Relaxed structures from a DFT study of O on C's site at the Si core of the Lomer edge dislocation in SiC (F-43m)

They can include metastable forms and reference structures, such as a clean host or a free molecule. Learned potentials proposed many of the starting structures, and made any amorphous part.

The defect in the dipole's cell (C279OSi280), relaxed in r2SCAN:
560
Lattice="15.3561 -15.482 -1.5404 15.3562 15.482 1.5401 0 0 12.3218" pbc="T T T"
Si 15.34 -13.829 -0.002
C 13.937 -12.659 -0.001
C 17.014 -12.744 -0.007
Si 15.755 -9.4 -0.001
Si 18.836 -9.436 0
Si 12.742 -9.322 0
Si 9.732 -9.212 0
C 14.281 -8.267 0
C 17.318 -8.303 0
C 20.436 -8.34 0.001
C 8.189 -8.202 0
C 11.272 -8.209 0
Si 6.639 -5.17 0.001
Si 9.709 -5.155 0
Si 12.72 -5.065 0
Si 15.721 -4.984 0
Si 18.814 -4.942 0.001
Si 21.964 -4.87 0.001
Si 25.122 -4.872 0.001
C 8.166 -4.173 0
C 5.162 -4.076 0.001
C 11.179 -4.052 0
C 14.15 -3.901 0
C 17.205 -3.856 0
C 20.334 -3.785 0
C 26.748 -3.789 0
C 23.543 -3.686 0
Si 6.693 -1.003 0.001
Si 9.178 -0.982 0.001
Si 4.173 -0.909 0
Si 12.152 -0.667 0.001
Si 1.156 -0.607 0.001
Si 15.232 -0.58 0
Si 18.347 -0.515 0
Si 28.746 -0.522 0
Si 21.549 -0.364 0
Si 25.545 -0.365 0
C 15.08 -14.911 1.54
Si 14.085 -11.569 1.539
Si 17.142 -11.643 1.535
C 18.775 -10.561 1.536
C 15.679 -10.498 1.537
C 12.686 -10.379 1.54
Si 8.186 -7.189 1.54
Si 11.268 -7.186 1.54
Si 14.284 -7.195 1.54
Si 17.323 -7.189 1.54
Si 20.434 -7.192 1.542
Si 23.546 -7.192 1.543
C 6.637 -6.186 1.542
C 9.728 -6.175 1.539
C 12.772 -6.116 1.539
C 15.783 -6.08 1.54
C 18.864 -6.068 1.541
C 21.988 -6.025 1.541
Si 8.152 -3.155 1.53
Si 11.086 -2.997 1.53
Si 14.02 -2.815 1.539
Si 17.084 -2.755 1.54
Si 20.25 -2.662 1.541
Si 26.833 -2.665 1.54
Si 23.543 -2.532 1.541
C 9.56 -2.025 1.52
C 12.419 -1.75 1.538
C 15.449 -1.667 1.54
C 18.55 -1.61 1.541
C 28.529 -1.616 1.541
C 21.768 -1.478 1.541
C 25.319 -1.479 1.541
Si 10.146 1.451 1.543
Si 3.103 1.566 1.526
Si 13.322 1.599 1.54
Si 16.414 1.66 1.54
Si 19.439 1.755 1.541
Si 27.663 1.755 1.54
Si 22.26 2.083 1.54
Si 24.84 2.083 1.541
C 4.853 2.66 1.525
C 11.596 2.666 1.542
C 14.76 2.755 1.54
C 17.815 2.825 1.54
C 20.704 3.043 1.54
C 26.397 3.043 1.54
C 23.55 3.318 1.541
Si 6.632 5.971 1.545
Si 9.764 5.97 1.545
Si 12.905 6.041 1.541
Si 15.983 6.078 1.541
Si 18.994 6.155 1.54
Si 22.004 6.269 1.54
C 8.195 7.129 1.543
C 11.305 7.14 1.542
C 14.416 7.172 1.541
C 17.453 7.208 1.541
C 20.461 7.266 1.54
Si 18.982 10.392 1.541
Si 12.908 10.532 1.541
Si 15.986 10.472 1.541
C 17.542 11.543 1.541
C 14.509 11.611 1.541
Si 5.217 -3.06 1.567
C 6.715 -2.051 1.556
C 3.85 -1.861 1.589
Si 6.424 1.607 1.587
C 8.23 2.492 1.573
C 5.946 0.409 3.008
Si 15.324 -13.825 3.08
C 13.926 -12.656 3.081
C 16.982 -12.731 3.079
Si 15.753 -9.401 3.079
Si 18.834 -9.44 3.08
Si 12.741 -9.322 3.08
Si 9.733 -9.212 3.08
C 14.28 -8.267 3.079
C 17.317 -8.305 3.079
C 20.433 -8.342 3.082
C 8.19 -8.202 3.081
C 11.272 -8.209 3.08
Si 6.648 -5.175 3.085
Si 9.713 -5.155 3.076
Si 12.722 -5.065 3.077
Si 15.723 -4.985 3.08
Si 18.815 -4.942 3.081
Si 21.964 -4.87 3.081
Si 25.123 -4.871 3.081
C 8.172 -4.169 3.074
C 5.168 -4.092 3.1
C 11.181 -4.048 3.073
C 14.153 -3.902 3.079
C 17.207 -3.856 3.08
C 20.335 -3.785 3.081
C 26.75 -3.788 3.081
C 23.543 -3.686 3.081
Si 7.034 -1.044 3.076
Si 9.325 -1.036 3.074
Si 4.166 -0.712 3.056
Si 12.186 -0.673 3.08
Si 1.131 -0.596 3.076
Si 15.241 -0.581 3.081
Si 18.35 -0.515 3.081
Si 28.741 -0.519 3.08
Si 21.55 -0.364 3.081
Si 25.543 -0.365 3.081
C 10.466 0.386 3.08
C 2.817 0.506 3.076
C 13.568 0.517 3.081
C 16.659 0.575 3.081
C 19.76 0.67 3.081
C 27.336 0.671 3.08
C 22.729 1.066 3.081
C 24.368 1.067 3.081
Si 8.221 3.635 3.105
Si 4.93 3.772 3.082
Si 11.473 3.77 3.084
Si 14.608 3.848 3.081
Si 17.658 3.913 3.081
Si 20.612 4.095 3.081
Si 26.486 4.096 3.08
Si 23.549 4.284 3.081
C 6.611 4.809 3.087
C 9.795 4.815 3.09
C 12.973 4.924 3.082
C 16.067 4.987 3.081
C 19.055 5.101 3.081
C 22.017 5.263 3.081
C 25.08 5.264 3.08
Si 11.299 8.287 3.083
Si 14.402 8.281 3.082
Si 17.439 8.274 3.082
Si 20.457 8.286 3.082
C 18.948 9.349 3.083
C 12.864 9.407 3.082
C 15.935 9.384 3.084
C 9.744 9.456 3.082
Si 17.649 12.605 3.101
Si 14.63 12.715 3.08
C 16.256 13.793 3.082
C 15.077 -14.91 4.621
Si 14.081 -11.567 4.621
Si 17.133 -11.637 4.621
C 18.768 -10.56 4.621
C 15.672 -10.494 4.621
C 12.683 -10.377 4.621
Si 8.19 -7.191 4.622
Si 11.27 -7.185 4.62
Si 14.285 -7.196 4.62
Si 17.324 -7.191 4.621
Si 20.433 -7.193 4.621
Si 23.546 -7.192 4.621
C 6.643 -6.189 4.625
C 9.73 -6.174 4.619
C 12.774 -6.115 4.619
C 15.785 -6.081 4.62
C 18.864 -6.069 4.621
C 21.988 -6.025 4.621
Si 8.18 -3.17 4.617
Si 5.249 -3.029 4.624
Si 11.116 -3.013 4.619
Si 14.032 -2.819 4.621
Si 17.089 -2.756 4.621
Si 20.252 -2.662 4.621
Si 26.836 -2.665 4.621
Si 23.545 -2.532 4.621
C 6.761 -2.043 4.621
C 9.597 -2.043 4.619
C 3.933 -1.767 4.62
C 12.437 -1.755 4.621
C 15.457 -1.669 4.621
C 18.554 -1.61 4.621
C 28.535 -1.613 4.621
C 21.77 -1.478 4.621
C 25.321 -1.479 4.621
Si 6.252 1.448 4.607
Si 10.138 1.443 4.621
Si 3.061 1.59 4.617
Si 13.324 1.598 4.621
Si 16.415 1.66 4.621
Si 19.439 1.755 4.621
Si 27.657 1.755 4.621
Si 22.259 2.083 4.621
Si 24.838 2.083 4.621
C 8.201 2.431 4.621
C 4.794 2.659 4.617
C 11.593 2.661 4.621
C 14.76 2.755 4.621
C 17.815 2.825 4.621
C 20.704 3.043 4.621
C 26.393 3.044 4.621
C 23.549 3.319 4.621
Si 6.627 5.965 4.625
Si 9.762 5.968 4.627
Si 12.904 6.041 4.623
Si 15.982 6.078 4.622
Si 18.994 6.155 4.622
Si 22.005 6.268 4.621
C 8.191 7.127 4.624
C 11.304 7.141 4.624
C 14.416 7.172 4.623
C 17.453 7.207 4.622
C 20.462 7.265 4.622
Si 18.984 10.386 4.63
Si 12.91 10.534 4.622
Si 15.986 10.47 4.63
C 17.543 11.536 4.639
C 14.513 11.614 4.622
Si 15.324 -13.825 6.163
C 13.926 -12.656 6.162
C 16.982 -12.731 6.164
Si 15.753 -9.401 6.163
Si 18.835 -9.44 6.162
Si 12.741 -9.321 6.162
Si 9.734 -9.213 6.162
C 14.28 -8.266 6.162
C 17.317 -8.304 6.162
C 20.434 -8.342 6.16
C 8.193 -8.204 6.162
C 11.272 -8.207 6.162
Si 6.65 -5.17 6.161
Si 9.72 -5.159 6.161
Si 12.729 -5.07 6.161
Si 15.727 -4.987 6.161
Si 18.816 -4.942 6.161
Si 21.965 -4.87 6.161
Si 25.124 -4.871 6.161
C 8.181 -4.172 6.161
C 5.177 -4.071 6.161
C 11.191 -4.056 6.161
C 14.159 -3.904 6.161
C 17.21 -3.857 6.161
C 20.336 -3.785 6.161
C 26.753 -3.788 6.161
C 23.545 -3.686 6.161
Si 7.035 -1.042 6.161
Si 9.333 -1.037 6.161
Si 4.181 -0.686 6.161
Si 12.191 -0.675 6.161
Si 1.133 -0.59 6.162
Si 15.244 -0.582 6.161
Si 18.351 -0.515 6.161
Si 28.74 -0.518 6.161
Si 21.55 -0.364 6.161
Si 25.543 -0.364 6.161
C 5.906 0.384 6.161
C 10.47 0.383 6.161
C 2.809 0.511 6.162
C 13.57 0.517 6.161
C 16.66 0.575 6.161
C 19.76 0.671 6.161
C 27.334 0.671 6.161
C 22.729 1.066 6.161
C 24.367 1.067 6.161
Si 8.194 3.595 6.161
Si 4.917 3.765 6.161
Si 11.467 3.766 6.161
Si 14.606 3.847 6.161
Si 17.658 3.912 6.161
Si 20.612 4.094 6.161
Si 26.485 4.096 6.161
Si 23.549 4.284 6.161
C 6.602 4.796 6.161
C 9.783 4.798 6.161
C 12.97 4.921 6.161
C 16.066 4.985 6.161
C 19.055 5.099 6.161
C 22.017 5.263 6.161
C 25.08 5.265 6.161
Si 11.3 8.289 6.162
Si 14.403 8.281 6.164
Si 17.44 8.271 6.165
Si 20.46 8.283 6.163
C 18.95 9.344 6.168
C 12.866 9.409 6.162
C 15.937 9.382 6.167
C 9.745 9.457 6.162
Si 17.689 12.644 6.16
Si 14.639 12.718 6.161
C 16.273 13.804 6.161
C 15.08 -14.911 7.703
Si 14.085 -11.569 7.703
Si 17.142 -11.642 7.707
C 18.775 -10.561 7.706
C 15.679 -10.498 7.705
C 12.686 -10.378 7.702
Si 8.19 -7.191 7.701
Si 11.27 -7.185 7.703
Si 14.285 -7.195 7.703
Si 17.324 -7.189 7.702
Si 20.435 -7.192 7.7
Si 23.547 -7.192 7.699
C 6.643 -6.189 7.699
C 9.73 -6.173 7.704
C 12.774 -6.115 7.704
C 15.785 -6.08 7.702
C 18.865 -6.069 7.701
C 21.988 -6.025 7.701
Si 8.18 -3.17 7.705
Si 5.249 -3.029 7.699
Si 11.116 -3.013 7.704
Si 14.032 -2.819 7.702
Si 17.09 -2.756 7.702
Si 20.253 -2.662 7.701
Si 26.836 -2.665 7.702
Si 23.545 -2.532 7.701
C 6.761 -2.043 7.702
C 9.597 -2.043 7.704
C 3.933 -1.767 7.702
C 12.437 -1.755 7.702
C 15.457 -1.669 7.702
C 18.554 -1.61 7.702
C 28.535 -1.614 7.702
C 21.77 -1.478 7.701
C 25.321 -1.479 7.702
Si 6.252 1.448 7.715
Si 10.139 1.443 7.701
Si 3.061 1.59 7.706
Si 13.324 1.598 7.702
Si 16.415 1.66 7.702
Si 19.439 1.755 7.702
Si 27.657 1.755 7.702
Si 22.259 2.083 7.702
Si 24.838 2.083 7.702
C 8.2 2.431 7.702
C 4.794 2.659 7.706
C 11.593 2.661 7.701
C 14.76 2.755 7.702
C 17.815 2.825 7.702
C 20.704 3.043 7.702
C 26.393 3.044 7.701
C 23.549 3.319 7.702
Si 6.627 5.965 7.697
Si 9.762 5.968 7.696
Si 12.903 6.039 7.7
Si 15.982 6.075 7.702
Si 18.995 6.153 7.702
Si 22.007 6.267 7.702
C 8.192 7.127 7.699
C 11.304 7.14 7.699
C 14.415 7.169 7.701
C 17.453 7.202 7.702
C 20.463 7.262 7.702
Si 18.996 10.396 7.702
Si 12.914 10.535 7.702
Si 15.999 10.482 7.702
C 14.521 11.618 7.702
C 17.568 11.564 7.702
Si 15.34 -13.829 9.245
C 13.937 -12.659 9.243
C 17.014 -12.744 9.249
Si 15.755 -9.4 9.243
Si 18.837 -9.436 9.242
Si 12.742 -9.321 9.242
Si 9.733 -9.212 9.242
C 14.281 -8.267 9.243
C 17.318 -8.302 9.242
C 20.436 -8.34 9.241
C 8.191 -8.202 9.242
C 11.273 -8.209 9.243
Si 6.648 -5.175 9.238
Si 9.713 -5.154 9.246
Si 12.722 -5.065 9.246
Si 15.723 -4.985 9.243
Si 18.815 -4.942 9.242
Si 21.965 -4.87 9.241
Si 25.123 -4.872 9.241
C 8.172 -4.169 9.248
C 5.168 -4.092 9.223
C 11.181 -4.048 9.25
C 14.153 -3.902 9.243
C 17.207 -3.856 9.242
C 20.335 -3.785 9.242
C 26.749 -3.789 9.241
C 23.544 -3.686 9.242
Si 7.034 -1.044 9.247
Si 9.325 -1.036 9.249
Si 12.186 -0.673 9.242
Si 1.131 -0.596 9.247
Si 15.241 -0.581 9.242
Si 18.35 -0.515 9.242
Si 28.741 -0.519 9.243
Si 21.55 -0.364 9.242
Si 25.543 -0.365 9.242
C 10.466 0.386 9.242
C 2.817 0.506 9.247
C 13.568 0.517 9.242
C 16.659 0.575 9.242
C 19.76 0.67 9.242
C 27.336 0.671 9.242
C 22.729 1.066 9.242
C 24.368 1.067 9.242
Si 8.221 3.635 9.218
Si 4.93 3.772 9.241
Si 11.472 3.769 9.239
Si 14.607 3.847 9.242
Si 17.658 3.912 9.242
Si 20.612 4.094 9.242
Si 26.487 4.096 9.242
Si 23.55 4.283 9.242
C 6.611 4.809 9.236
C 9.795 4.814 9.232
C 12.973 4.923 9.241
C 16.067 4.985 9.242
C 19.056 5.099 9.242
C 22.018 5.262 9.242
C 25.081 5.264 9.242
Si 11.3 8.287 9.24
Si 14.403 8.28 9.238
Si 17.44 8.271 9.238
Si 20.46 8.283 9.24
C 18.95 9.344 9.235
C 12.866 9.407 9.241
C 15.937 9.382 9.236
C 9.746 9.456 9.241
Si 17.688 12.644 9.243
Si 14.639 12.718 9.243
C 16.273 13.804 9.242
Si 4.166 -0.712 9.267
C 5.946 0.409 9.315
C 3.85 -1.861 10.734
Si 6.424 1.607 10.736
C 15.1 -14.917 10.782
Si 14.088 -11.569 10.782
Si 17.148 -11.641 10.782
C 18.779 -10.556 10.782
C 15.682 -10.498 10.782
C 12.688 -10.379 10.782
Si 8.186 -7.188 10.782
Si 11.268 -7.185 10.783
Si 14.284 -7.195 10.783
Si 17.324 -7.189 10.782
Si 20.435 -7.192 10.782
Si 23.547 -7.192 10.782
C 6.638 -6.186 10.781
C 9.728 -6.175 10.783
C 12.772 -6.116 10.783
C 15.784 -6.079 10.782
C 18.864 -6.068 10.782
C 21.988 -6.025 10.782
Si 8.152 -3.155 10.793
Si 5.217 -3.059 10.756
Si 11.086 -2.997 10.793
Si 14.02 -2.815 10.783
Si 17.085 -2.755 10.782
Si 20.25 -2.662 10.782
Si 26.833 -2.665 10.782
Si 23.543 -2.532 10.782
C 6.715 -2.051 10.767
C 9.56 -2.025 10.802
C 12.419 -1.75 10.784
C 15.449 -1.667 10.782
C 18.55 -1.61 10.782
C 28.529 -1.616 10.782
C 21.768 -1.478 10.782
C 25.319 -1.479 10.782
Si 10.146 1.45 10.78
Si 3.103 1.566 10.797
Si 13.322 1.599 10.783
Si 16.414 1.66 10.782
Si 19.439 1.755 10.782
Si 27.663 1.755 10.782
Si 22.261 2.083 10.782
Si 24.841 2.083 10.782
C 8.229 2.492 10.75
C 4.853 2.66 10.798
C 11.595 2.665 10.781
C 14.76 2.755 10.783
C 17.815 2.824 10.782
C 20.705 3.042 10.782
C 26.398 3.043 10.782
C 23.551 3.318 10.782
Si 6.632 5.971 10.778
Si 9.764 5.97 10.777
Si 12.905 6.041 10.781
Si 15.983 6.078 10.781
Si 18.995 6.155 10.782
Si 22.005 6.268 10.782
C 8.195 7.129 10.78
C 11.305 7.14 10.781
C 14.417 7.172 10.781
C 17.453 7.207 10.781
C 20.462 7.265 10.781
Si 18.984 10.386 10.773
Si 12.91 10.533 10.781
Si 15.986 10.47 10.773
C 17.543 11.536 10.764
C 14.513 11.614 10.781
C 10.424 0.388 12.322
C 2.889 0.461 12.322
C 13.551 0.516 12.322
C 16.653 0.575 12.322
C 19.758 0.67 12.322
C 27.342 0.671 12.322
O 6.525 0.878 12.322
C 22.73 1.066 12.322
C 24.37 1.066 12.322
Si 8.221 3.642 12.322
Si 4.94 3.789 12.322
Si 11.475 3.769 12.322
Si 14.608 3.848 12.322
Si 17.658 3.913 12.322
Si 20.612 4.095 12.322
Si 26.488 4.096 12.322
Si 23.55 4.284 12.322
C 6.618 4.817 12.322
C 9.796 4.812 12.322
C 12.973 4.925 12.322
C 16.067 4.987 12.322
C 19.055 5.101 12.322
C 22.017 5.263 12.322
C 25.081 5.264 12.322
Si 11.299 8.287 12.322
Si 14.402 8.281 12.321
Si 17.439 8.274 12.321
Si 20.457 8.286 12.321
C 18.948 9.349 12.32
C 12.864 9.407 12.322
C 15.935 9.384 12.319
C 9.745 9.456 12.322
Si 17.649 12.605 12.302
Si 14.63 12.714 12.323
C 16.256 13.793 12.321
